* MgO (Fm-3m), Na on Mg's site, net spin 1 μB at charge 0 and 0 μB at charge -1: DD-r2SCAN + one-dimensional multiphonon theory with HSE06 coupling (remark: from an extrapolated curve; near or past the s-wave limit, so it only shows fast capture; such values missed their lab check badly, and real capture can be far faster) hole capture cross-section σp at 300 K via direct multiphonon emission, defect charge q = -1 before capture 1.6e-12 cm²
* polar orthorhombic (Pca21) Hf0.25Zr0.75O2 with Y on 6.25% of the cation sites and compensating vacancies on 1.56% of the O sites, relaxed lattice parameters and positions (zero stress), one Zr23Hf7Y2O63 SQS, no configurational averaging: r2SCAN+rVV10 εr^S (static, mean) 24.1, εa at fixed strain (static, long axis) 20.6, static dielectric tensor component ε22 at constant strain 25.2, κ along the polar axis c (static, fixed strain) 26.4
* 4H-SiC (P63mc), Ca on Si's site, 4H polytype, charge 0, spin 1, on the quasi-cubic site of Si, about Cs symmetry, nucleus: Ca with 5 C at 2.23 to 2.89 Å, part of the defect, 2.24 Å from the atom with the most spin: PBEsol on HSE06 geometries CQ(⁴³Ca) 2.63 MHz, local spin population from Voronoi analysis 0.140 electrons
* adsorbate-free W (110) facet, Sn atom (bonded to 4 N, and to 3 W of the surface) of intact adsorbed Sn(NMe2)4, adsorbed at an areal density of 0.88/nm²: RPBE ΔSCF on r2SCAN+rVV10 geometries (remark: its lab check passed, but had no case like this; its calibration, in a metal, may not carry over; at best metastable, as a reacted form is lower) Sn 3d5/2 binding energy (referenced to the Fermi level, calibrated to one measured line) 485.44 eV
* β-Ga2O3, substitutional cadmium impurity at the gallium site (CdGa), ground-state configuration in each charge state: DD-r2SCAN (remark: the supercell may bias an open shell's anisotropy; not checked against measurements) biaxial strain coefficient of the formation energy, (001) plane, tensile strain positive, charge state q = 0 -196 meV/%, ∂E_form/∂ε for [100] uniaxial loading with free lateral relaxation, tensile strain positive, charge 0 -40 meV/%
* amorphous indium-zinc oxide (2:1 In:Zn), O atom (neighbours Zn at 2.05 Å (which has 4 O), In at 2.14 Å (5 O), In at 2.23 Å (6 O), In at 2.25 Å (5 O)), melt-quench model no. 2, without defects, 1 eV smearing, energy calibration from the experimental ZnO peak position: r2SCAN with a full core hole (remark: not checked against measurements; a learned potential made the glass) O K-edge absorption cross section at the 1st of 2 peaks 1.07 Mb, oxygen K-edge photoabsorption cross section at peak 2 of 2 0.41 Mb
* Ag substituting for Cu at the Σ5 (310)[001] symmetric tilt grain boundary in θ-CuAl2, areal solute density 1.1 atoms/nm²: DFT-PBEsol (remark: not checked against measurements; may include another fault beside the boundary) lowest segregation energy relative to the same kind of site in bulk CuAl2 (negative if bound) -0.07 eV
* Fe at the coincidence interface of Ru(0001) with Ti-terminated TiN(111), substituting on the most compressed Ru site, one solute atom per 1.01 nm², matched at 16:13 surface cells, rotated by 13.9°, TiN strained by 0.3% and 0.3%: DFT-r2SCAN (remark: not checked against measurements; an idealized interface, with no sites tried inside the TiN) E_seg relative to a substitutional site in bulk Ru (negative if bound) -0.16 eV
* (W, N) co-doped rutile TiO2 with 1 W replacing Ti and 2 N replacing O in 16 formula units, lowest-energy configuration found, zero stress, Fmm2, ideal rutile axes a ≤ b: r2SCAN+rVV10 (remark: this method missed its lab check; the cell is polar, so this may be a frozen ferroelectric's response; undoped rutile TiO2 comes out much too soft) ω_soft (E ∥ a) 23 cm⁻¹, frequency of the soft mode polarized along b 23 cm⁻¹, soft TO mode frequency for E ∥ c 76 cm⁻¹, Δε_soft/ε_ion along a 0.81, ratio of the soft-mode dielectric strength to the ionic permittivity along b 0.81, fraction of the c-axis ionic permittivity due to the soft mode 0.35
* monoclinic HfO2 (P2_1/c, No. 14), lutetium–vacancy complex (LuHf–VO), O site surrounded by 3 Hf atoms averaging 2.08 Å away, m_tot(q = 0) = 1 μB, m_tot(q = -1) = 0 μB: HISS mass-weighted displacement ΔQ between charge states 0 and -1 3.05 amu^½ Å, largest shift in atomic position between the relaxed 0 and -1 charge states 0.14 Å
* TiSi2 (Fddd, No. 70), randomly distributed substitutional Rh on Ti sites, 11.9 defects per 100 lattice sites, i.e. 36% of the Ti sublattice: r2SCAN on PBEsol geometries density of states at the Fermi level 0.32 states/(eV atom)
* pristine α-Al2O3(0001), surface Al atom (bonded to 3 O, and to Br of the adsorbate; 0.2 Å above the adsorbate-free surface's top heavy atom) beside intact adsorbed Br2, adsorbed at an areal density of 0.73/nm²: HSE06 ΔSCF on r2SCAN+rVV10 geometries (remark: its lab check passed, but had no case like this) Al 2p3/2 CLS relative to the substrate component 0.25 eV
* SiH3SiHSiH3/CoSi(100) (Co/Si termination, acac precoverage 2.6 × 10¹⁴ cm⁻²), 1.56 nm² cell, acac: acetylacetonate: rev-vdW-DF2 (remark: this method missed its lab check on clean surfaces) formation energy relative to SiH4(g) and H2(g) -1.29 eV
* aqueous-phase [Sc(C4H5O6)(H2O)6]2+, dodecahedral, singlet, ligand bound by 1 alcohol OH and 1 carboxyl O, protonated at alcohol O, carboxyl O and coordinated alcohol O; ligand, in any protonation state: L-tartrate: ωB97M-V/SMD//B3LYP-D4 with no outer waters HOMO energy -10.492 eV, LUMO level (possibly a diffuse orbital) 0.339 eV, solvation free energy (continuum model) -976.3 kJ/mol, dipole moment μ about the centre of mass 23.91 D
* amorphous oxide with a metal composition of In:Ga:Zn = 4:1:1, O atom (neighbours Ga at 1.88 Å (which has 4 O), Zn at 1.93 Å (4 O), Zn at 2.00 Å (4 O), In at 2.39 Å (6 O)), melt-quench model no. 7, without defects, 1 eV smearing, energy calibration from the experimental ZnO peak position: LAK with a full core hole on r2SCAN geometries (remark: not checked against measurements; a learned potential made the glass) O K-edge absorption cross section at the 1st of 4 peaks 1.03 Mb, oxygen K-edge photoabsorption cross section at peak 2 of 4 0.95 Mb, O K-edge XAS peak height (absolute cross section, 3rd of 4 peaks) 0.61 Mb, O K-edge absorption cross section at the 4th of 4 peaks 0.37 Mb
* amorphous In-Ga-Zn oxide (In:Ga:Zn = 1:4:1), O atom (bonded to 1 In and 2 Ga; 3.42 Å from the defect) at interstitial H (charge -1; as a hydroxyl; nearest metals Zn at 2.4 Å, Ga at 2.4 Å, Ga at 2.4 Å, Ga at 2.5 Å and Ga at 2.7 Å): DFT-r2SCAN (remark: not checked against measurements; a learned potential made the glass; metals trap two of the electrons, and in HSE06 such forms are almost never as stable as charge +1; includes a lasting rearrangement of the glass; without the cell's charged background, about 0.2 eV higher per unit of positive charge; with the core hole its sign may differ) initial-state oxygen 1s core-electron binding energy minus its mean value in the film without defects -0.06 eV, defect-induced initial-state shift in the O 1s binding energy of the same atom -0.08 eV
* rhombohedral AlLaO3 (R-3c, No. 167), fluorine–magnesium complex (FO–MgAl), charge 0, atom: Mg with 5 O at 1.95 to 1.99 Å and 1 F at 2.02 Å, part of the defect: DFT-r2SCAN net Bader charge on Mg in the ground state 1.66 e
* amorphous InGaZnO4 generated with a cooling rate of 3 K/ps, O atom (neighbours Ga at 1.77 Å (which has 3 O), Zn at 1.96 Å (4 O), In at 2.19 Å (5 O); 3.48 Å from the defect) at an O vacancy (charge +2; the missing O was bonded to 1 Ga and 2 Zn; nearest metals Zn at 2.2 Å, Ga at 2.7 Å, Zn at 2.8 Å, Zn at 3.0 Å and Ga at 3.5 Å): r2SCAN ΔSCF (remark: not checked against measurements; a learned potential made the glass; includes a lasting rearrangement of the glass; without the cell's charged background, about 0.2 eV higher per unit of positive charge) O 1s XPS binding energy shift vs. the mean over O atoms in the defect-free film 0.61 eV
* Si–O bond cleavage in SiF3-OZr(OH)3 (zirconium silicate cluster model) by OH⁻ in aqueous solution, explicit solvation by 3 further H2O, 1 mol dm⁻³ etchant, by an associative mechanism: PBE0-D3(BJ)/SMD//B3LYP-D4 (remark: this method missed its lab check; the metal has fewer neighbors than in many solids, so may react far more easily than its film; the metal may hold too few waters; forms with a further bridge, which can be much lower, were left out) Gibbs free energy of activation ΔG‡ at 25 °C for the greatest climb from the reactants or any previously reached minimum 46.2 kJ/mol, log10 of the per-bond transition state theory rate in s⁻¹ at 25 °C in 1 M etchant 4.7
* amorphous In-Ga-Zn oxide (In:Ga:Zn = 5:1:6), O atom (neighbours Zn at 1.95 Å (which has 4 O), Zn at 1.98 Å (4 O), In at 2.13 Å (5 O), Zn at 2.21 Å (4 O); 2.35 Å from the defect) at an O vacancy (charge +2; the missing O was bonded to 2 In and 2 Zn; nearest metals In at 2.2 Å, Zn at 2.5 Å, Zn at 2.5 Å, Zn at 2.9 Å and Zn at 3.2 Å): r2SCAN with half a core hole (remark: such values missed their lab check; a learned potential made the glass; includes a lasting rearrangement of the glass) defect-induced shift of the same atom's O K-edge onset -0.56 eV, centre-of-gravity shift of the O K-edge absorption spectrum with respect to the same atom in the defect-free cell -0.61 eV
* the reaction CH3OH* → CH2OH* + H* on Ir(211) precovered with 12.8 F per nm², 1.09 nm² cell: harmonic transition-state theory on r2SCAN+rVV10//rev-vdW-DF2 (remark: the same calculation in rev-vdW-DF2 missed its lab check on clean surfaces' barriers; any barrier to entering the layer is left out) log₁₀ of the reaction probability per gas-surface collision at 300 °C, without blocking by the layer 0.0
* Si2Cl6* ⟶ SiCl2SiCl3* + Cl* on a 15.8 nm⁻² Si-precovered, Si-terminated PtSi(011) surface (b < a < c), 1.58 nm² surface supercell: harmonic transition-state theory on rev-vdW-DF2 (remark: this method missed its lab check on clean surfaces' barriers; the search may have missed a lower arrangement of the layer; DFT didn't follow the whole path; may be too fast, as any rise to the separated fragments isn't counted) log10 k_fwd (s⁻¹) at 200 °C 7.2, log10 k_fwd (s⁻¹) at 300 °C 8.0, log10 k_fwd (s⁻¹) at 400 °C 8.6, log10 of the reactive sticking coefficient at 300 °C -4.2
* reactant adduct in the vapor-phase protolysis step NiCl2 + HBr → NiBrCl + HCl, triplet spin state: ωB97X-D3(BJ) Ni-Cl internuclear distance for the bond broken in going from reactants to products 2.12 Å, MBO(Ni–Cl) for the bond broken during the reaction 0.99, H-Br internuclear distance for the bond broken in going from reactants to products 1.43 Å, MBO(H–Br) for the bond broken during the reaction 0.95, nickel–bromine distance for the bond that the reaction forms 2.53 Å, Ni-Br MBO (bond formed on reaction) 0.42
* B3-type AlN with cation-site occupancies of 4.17% Be and 4.17% Sn, relaxed lattice parameters and positions (zero stress), one Al44Be2Sn2N48 SQS, no configurational averaging: r2SCAN+rVV10 volume per cation site 20.94 Å³
* C-type Y2O3, vacancy–hydrogen complex (v_O–H_i), charge +1, atom: Y with 5 O at 2.19 to 2.30 Å and 1 H at 2.38 Å, 2.4 Å from the defect: PBEsol ΔSCF on r2SCAN geometries (remark: such values missed their lab check, which had only other elements; the H fills the vacancy) ΔEB(Y 3d) relative to the same site in the perfect lattice 0.39 eV, Y 3d XPS chemical shift vs. the mean of all yttrium sites in the defect-free crystal 0.37 eV
* amorphous gallium-zinc oxide (5:1 Ga:Zn), O atom (bonded to 2 Ga and 1 Zn at 1.82 to 1.92 Å), defect-free quenched configuration #4: DFT-r2SCAN (remark: such values missed their lab check; a learned potential made the glass) C_Q(¹⁷O) 4.01 MHz, quadrupole asymmetry parameter η 0.71
* m-HfO2(001)/a-SiO2 heterostructure, Hf atom (bonded to 5 O at 1.93 to 2.28 Å; 2.0 Å from the defect's centre; 1.2 Å into the monoclinic HfO2 from the interface) at an O vacancy (charge 0; 2.5 Å into the monoclinic HfO2 from the interface) in a stack: HSE06 ΔSCF (remark: atoms' shifts narrowly missed their lab check; one small model of the interface; the frozen core made Hf's shifts 21% too large in test molecules) Hf 4f BE shift vs. the mean BE inside defect-free m-HfO2 -0.78 eV
* interfacial N dangling bond backed by two Ga and one Al, with H added, in Si3N4 on the polar faces of Al0.25Ga0.75N, distance from interface 2 1.1 Å, within Al0.25Ga0.75N, (000-1) N-face in contact with Si3N4: DFT-r2SCAN (remark: one site in one model; a lower structure may be missing; not checked against measurements) Eb (>0 bound) vs. interstitial H at 5.8 Å in Al0.25Ga0.75N, EF = E_VBM(Al0.25Ga0.75N) 1.37 eV, binding energy of H (positive for bound) referenced to the H interstitial 5.8 Å deep in Al0.25Ga0.75N, EF at midgap of Al0.25Ga0.75N 2.45 eV, binding energy (positive if bound) relative to interstitial H 5.8 Å into the Al0.25Ga0.75N, Fermi level at the CBM of Al0.25Ga0.75N 1.94 eV
* reaction Rh(MeCp)(chd)* → Rh(cyclo[C(CH2)CHCHCHCH])(chd)* + H* on Rh(211) precovered with 1.7 (MeCp) per nm², 1.78 nm² cell, chd: 1,3-cyclohexadiene: optB88-vdW//rev-vdW-DF2 (remark: the same calculation in rev-vdW-DF2 missed its lab check on clean surfaces' barriers; an adsorbed state may be short-lived; the layer has a lower arrangement that the search missed) Ea from the adsorbed reactant 0.73 eV
* single Mg adatom at a close-packed step of Al(100): DFT-PBEsol ΔE(terrace → step foot) -0.291 eV
* Si(100)-(2×1) with the dangling bond of each dimer atom saturated by H, band of the bend of CH bonded to two C and Hf (mixed with the rock of CH3 bonded to N; the 3rd highest in wavenumber of 6 such; 2 modes per cell) at the reacting site after the step Si-H* + HfCp(NMe2)3 → Si-Hf(C5H5)(NMe2)2* + HNMe2, 1.2 nm² supercell: DFT-PBEsol (remark: not checked against measurements; the product may have lower forms) surface-normal component of the infrared intensity per cell 0.4 km/mol
* surface dissociation step SiI3OCH(CH3)2* + * → SiI2OCH(CH3)2* + I* on Si/Ti-terminated Ti5Si3(0001): rev-vdW-DF2 (remark: the program warned about an electronic state; it probably has a faster way to split) d(Si–I) at the transition state for the bond being cleaved 3.34 Å, rigid-slab imaginary frequency at the first-order saddle point, given as a positive number 61 cm⁻¹, Q_ads^TS (Bader, net) -1.16 e, ZPE correction to Ea,fwd -0.01 eV